{"formula": "amorphous indium gallium zinc oxide with an atomic ratio of In:Ga:Zn = 3:1:1", "case": "O atom (bonded to 2 In and 1 Ga; 3.79 Å from the defect) at interstitial H (charge +1; as a hydroxyl; nearest metals In at 2.5 Å, In at 2.8 Å, In at 2.9 Å, In at 3.1 Å and In at 3.1 Å)", "xc": "r2SCAN", "remark": "not checked against measurements; a learned potential made the glass; without the cell's charged background, about 0.2 eV higher per unit of positive charge; with the core hole its sign may differ", "initial-state ΔBE(O 1s) vs. the O mean in the defect-free film [eV]": 0.53, "initial-state O 1s core-level binding energy shift relative to the same atom in the defect-free structure [eV]": 0.29}
{"formula": "parallel-oriented WS₂ bilayer during a lateral shift of its top layer from AbA BcB to AbA CaC stacking", "case": "1 GPa out-of-plane compression, bottom-to-top site notation, anions capitalized", "xc": "rev-vdW-DF2", "remark": "not checked against measurements; sensitive to the choice of valence shells", "shear domain wall energy (Frenkel-Kontorova model) [eV/nm]": 1.167, "FK-model line energy of a tensile stacking boundary [eV/nm]": 1.853, "Frenkel–Kontorova soliton width for a tensile wall [nm]": 5.66}
{"formula": "model SiOCH: methylated a-SiO₂, 2.8 Si-CH₃ nm⁻², 1.4 OH nm⁻²", "case": "reaction WF6 → WF5* + F* (opening one of the surface's Si-O bonds), surface cell area 1.45 nm²", "xc": "r2SCAN+rVV10", "remark": "not checked against measurements; one patch of a glass that a learned potential made; the slab may have a lower form", "adsorbed-product state energy with respect to the isolated reactants [eV]": 0.11}
{"formula": "the reaction cyclo[CH(O)CHCHCHCH]* → (Cp)* + O* on Ru(0001)", "xc": "rev-vdW-DF2", "remark": "this method missed its lab check", "activation energy from the adsorbed reactant [eV]": 0.23}
{"formula": "gas-phase formation of ZnHCl and Al(CH₃)₂Cl from ZnCl₂ and AlH(CH₃)₂ via ligand exchange", "xc": "PBE0-D3(BJ)//ωB97X-D3(BJ)", "remark": "not checked against measurements", "heat of reaction ΔH at 298 K [kJ/mol]": -61.7}
{"formula": "reaction CH* → C* + H* on Si-terminated HfSi(210) (axes b < c < a)", "xc": "rev-vdW-DF2", "stretched C-H bond length in the TS geometry (bond breaking) [Å]": 1.79, "modulus of the imaginary harmonic frequency of the transition structure on a rigid slab [1/cm]": 1083, "Q_ads^TS (Bader, net) [e]": -1.86, "zero-point energy correction to the forward activation energy [eV]": -0.13}
{"formula": "interstitial H near the interface of pseudomorphic Al0.5Ga0.5N on GaN(0001)", "case": "2.4 Å into the Al0.5Ga0.5N from interface 1, the Ga face, (0001), of GaN against Al0.5Ga0.5N, bonded to 1 N at charge +1, bonded to 2 Al + 1 Ga at charge -1", "xc": "TASK", "remark": "one site in one model; one charge is only metastable; its depth differs with its charge; the same calculation in HSE06 missed its lab check", "thermodynamic charge transition level ε(+1/0) referenced to the GaN valence band maximum [eV]": 3.35}
{"formula": "electron-impact ion-pair formation of Ga⁺ and O⁻ from gas-phase GaO", "xc": "r2SCAN-D4//ωB97X-D3(BJ)", "remark": "not checked against measurements", "minimum energy thermochemically required for the reaction at 0 K [eV]": 9.03}
{"formula": "W", "sg": "Im3̄m", "case": "suspended (110)-oriented film, 0.67 nm in thickness,, slab of 3 atomic layers, ordered Cl adlayer (7 atoms/nm²) on the top surface", "xc": "RPBE on rescaled r2SCAN geometries", "DOS at E_F per conductor atom [states/(eV atom)]": 0.845}
{"formula": "reaction of aqueous HF with Ge(SiH₃)₃-H (a cluster model of SiGe) that breaks the Ge-H bond", "case": "1 M etchant, +3 explicit H2O, direct reaction, no adduct formed", "xc": "r2SCAN-D4/SMD//B3LYP-D4", "remark": "this method missed its lab check; ωB97M-V's barriers for Ge and SiGe are far above those from measured etch rates", "largest free energy barrier at 25 °C measured from the reactants or any preceding minimum [kJ/mol]": 134.9, "log10 of the pseudo-first-order Eyring rate constant per bond in s⁻¹ at 25 °C and 1 mol/L etchant": -10.8}
{"formula": "BCl₃ on clean Ge(100)-p(2×2) with buckled dimers", "case": "coverage 0.78 per nm², reacted: split into BCl2 (on Ge) and Cl (on Ge), 1 B-Cl bond opened", "xc": "ωB97M-V//r2SCAN+rVV10", "remark": "the same calculation in r2SCAN+rVV10 missed its lab check; other products may be lower", "energy change on reactive adsorption of the gas-phase molecule (negative if exothermic) [eV]": -1.61}
{"formula": "gaseous LaCl3(C2H4)", "case": "name: trichloro(ethylene)lanthanum", "xc": "ωB97M-V without VV10//ωB97X-D3(BJ)", "μ_tot [D]": 2.80}
{"formula": "Si-O bond breaking by HF₂⁻(aq) in SiO₂ modeled as a Si(OSiH₃)₂(OH)-OH cluster", "case": "plus 3 explicit H2O, etchant conc. 1 M, proceeding associatively", "xc": "ωB97M-V/C-PCM//B3LYP-D4", "remark": "this method missed its lab check; the change with temperature is unreliable", "log10 of the pseudo-first-order Eyring rate constant per bond in s⁻¹ at 80 °C and 1 mol/L etchant": 3.3}
{"formula": "Y-substituted wurtzite AlN (16.7% of all cation sites) with substitution limited to every second c-plane cation layer", "case": "σ = 0, Al₄₀Y₈N₄₈ supercell", "xc": "HSE06", "ε_⊥(0) relative to c at fixed strain": 9.16, "static relative permittivity ε_r along c at constant strain": 10.29}
{"formula": "the aqueous cleavage of the Si-O bond of Si(OH)F2-OSiH3 (a cluster model of SiO2) by water (helped by NH3)", "case": "3 further explicit waters, etchant at 1 mol/L, associative path", "xc": "PBE0-D3(BJ)/SMD//B3LYP-D4", "remark": "this method missed its lab check", "largest free energy barrier at 25 °C measured from the reactants or any preceding minimum [kJ/mol]": 55.6, "log10 of the pseudo-first-order Eyring rate constant per bond in s⁻¹ at 25 °C and 1 mol/L etchant": 3.1}
{"formula": "isolated neutral Cr–Hg diatomic system", "case": "lowest electronic state found, positive when Hg carries the partial positive charge", "xc": "scalar-relativistic r2SCAN", "dipole moment at a separation of 2.2 Å [D]": -0.18, "dipole moment at a separation of 2.4 Å [D]": -0.22, "dipole moment at a separation of 2.6 Å [D]": -0.23}